Computed values

Task: estimate the r2SCAN result for a Ga atom (bonded to 4 O; to 5 O without the defect; 2.47 Å from the defect) at an O vacancy (charge +2; the missing O was bonded to 4 Ga; nearest metals Ga at 2.1 Å, Ga at 2.2 Å, Ga at 2.3 Å, Ga at 2.5 Å and Ga at 3.4 Å) in amorphous Ga₂O₃ (a-Ga₂O₃) (remark: not checked against measurements; a learned potential made the glass; without the cell's charged background, about 0.2 eV higher per unit of positive charge; with the core hole its sign may differ).
Answer: Ga 1s XPS binding energy shift (initial-state approximation) referenced to the mean of all Ga sites in the defect-free film 0.10 eV and initial-state Ga 1s core-level shift (CLS) from the same atom's binding energy in the pristine structure 0.46 eV

Task: estimate the r2SCAN result for a Ga atom (bonded to 5 O; 3.52 Å from the defect) at an O vacancy (charge 0; the missing O was bonded to 1 In, 2 Ga and 1 Zn; nearest metals Ga at 1.5 Å, Zn at 1.8 Å, In at 2.3 Å, Ga at 2.8 Å and Zn at 3.1 Å) in a-In–Ga–Zn–O with cation ratio In:Ga:Zn = 1:4:1 (remark: not checked against measurements; a learned potential made the glass; with the core hole its sign may differ).
Answer: Ga 1s XPS binding energy shift (initial-state approximation) referenced to the mean of all Ga sites in the defect-free film -0.16 eV and initial-state Ga 1s core-level shift (CLS) from the same atom's binding energy in the pristine structure -0.10 eV

Q: What does r2SCAN give for a Ga atom (bonded to 4 O; 3.97 Å from the defect) at an O vacancy (charge 0; the missing O was bonded to 2 In and 1 Ga; nearest metals Ga at 1.6 Å, In at 1.7 Å, In at 2.7 Å, In at 2.9 Å and Ga at 3.4 Å) in amorphous In-Ga oxide (In:Ga = 1:2) (remark: not checked against measurements; a learned potential made the glass; with the core hole its sign may differ)?
A: The Ga 1s XPS binding energy shift (initial-state approximation) referenced to the mean of all Ga sites in the defect-free film is 0.30 eV and the initial-state Ga 1s core-level shift (CLS) from the same atom's binding energy in the pristine structure is 0.12 eV.

Task: estimate the r2SCAN result for a Ga atom (bonded to 5 O; to 4 O without the defect; 3.07 Å from the defect) at interstitial H (charge +1; as a hydroxyl; nearest metals Ga at 2.3 Å, Ga at 2.4 Å, Ga at 2.7 Å, Ga at 2.9 Å and Ga at 3.0 Å) in amorphous gallium-zinc oxide (5:1 Ga:Zn) (remark: not checked against measurements; a learned potential made the glass; without the cell's charged background, about 0.2 eV higher per unit of positive charge; with the core hole its sign may differ).
Answer: Ga 1s XPS binding energy shift (initial-state approximation) referenced to the mean of all Ga sites in the defect-free film 0.12 eV and initial-state Ga 1s core-level shift (CLS) from the same atom's binding energy in the pristine structure 0.09 eV